Simulation summary

## adsorbate-free Mo(110), C atom (in C10H9ClHf; bonded to H, 2 C and Hf, and to Mo of the surface; one of 2 alike) of reacted HfCp2Cl2 (split into C10H9ClHf (on Mo), H (on Mo) and Cl (on Mo)), coverage 0.89 per nm²
RPBE ΔSCF on r2SCAN+rVV10 geometries results
remark: its lab check passed, but had no case like this; other products may be lower
C 1s BE (vs. EF, one-point calibration to experiment): 284.38 eV

## *PF2 → *PF + *F on the Al/Ir-terminated IrAl(110) facet
harmonic transition-state theory on RPBE//rev-vdW-DF2 results
remark: an adsorbate has partly split; the saddle has no imaginary mode on a rigid slab; an earlier saddle may be higher
300 °C reverse rate constant per site at unit coverages, log10(k/s⁻¹): 9.5

## NiAl(110) bearing 6.5 Cl per nm² on the terrace, etch step *NiCl + *Cl → NiCl2(g) (the Ni is an adatom, and takes Cl from the terrace), 0.92 nm² cell
rev-vdW-DF2//r2SCAN+rVV10 results
remark: not checked against measurements; a structure isn't fully relaxed; the open-shell product is less sure
desorption energy (E_des) of the gas-phase product: 2.96 eV
desorption energy of the gaseous product from its lowest adsorbed form found: 3.10 eV

## near-interface Si vacancy in HfO2/Si(001), 4.6 Å into the Si from interface 1, the upper (001) face of Si against HfO2, at a site bonded to 4 Si, Fermi level at the VBM of Si, against Si
HSE06 hybrid DFT results
remark: one site in one model; the defect moves or rebonds away from this site; not converged with the cell's size; not checked against measurements
ΔHf (q = -1): 3.34 eV